Kr (Fm-3m, no. 225), at p = 6 GPa | r2SCAN+D3(BJ) (remark: doubtful) | hole mass (harmonic mean over directions): 1.034 m_e
4Hc-TaSe2 (P63mc, no. 186), (0001) plane strained biaxially by -0.5% | r2SCAN+D3(BJ) | strain normal to the (0001) plane: 0.126 %
IrAg2SrF8 (P2/m, no. 10) | DFT (PBEsol) | net magnetic moment: 0.1 μB/atom
Ba2Zn2Se3S (P1) | hybrid DFT (HSE06) | volume: 35 Å³/atom
AlPt6Zr (P4/mmm, no. 123) | MACE-MPA-0 (machine-learned potential) (remark: without LO-TO splitting) | highest zone-center phonon frequency: 241 cm-1
GaAuHf (P-62m, no. 189) | DFT (r2SCAN) | volume: 18 Å³/atom
CoPt2Cu (P4/mmm) | DFT (PBEsol) (remark: without LO-TO splitting) | highest zone-center phonon frequency: 259 cm-1
FeLa2Te (R-3m, no. 166) | DFT (PBEsol) | net magnetic moment: 0.2 μB/atom
Ti2ZrSrO7 (C2, no. 5), at the lattice parameters of CaZrTi2O7 | DFT (r2SCAN) | hole mass (harmonic mean over directions): 2.099 m_e
Ag2SiO3 (P212121, no. 19), (001) plane strained biaxially by +0.75% | hybrid DFT (HSE06) | calculated band gap: 2.1 eV
In3Sc3Sb2Te4 (P-1, no. 2) | PET-OMat-S (machine-learned potential) | volume: 30 Å³/atom
C10H10Br2N2Pd (C2/m), -1% biaxial strain in the (100) plane | r2SCAN+rVV10 (remark: doubtful) | mean electron effective mass: 1.57 m_e
CuSiF6 (R-3, no. 148) | OFR2 | net magnetic moment: 0.1 μB/atom
Rh8FeCo (Cmmm) | PBEsol+DMFT | largest lasting moment of a d shell in the paramagnet: 2.382 μB | largest instantaneous moment of a d shell: 2.714 μB
Ba4Se3 (R-3m, no. 166) | DFT (PBEsol) | volume: 40 Å³/atom
Cr5Sc (C2/m, no. 12) | DFT (PBEsol) (remark: without LO-TO splitting) | highest zone-center phonon frequency: 355 cm-1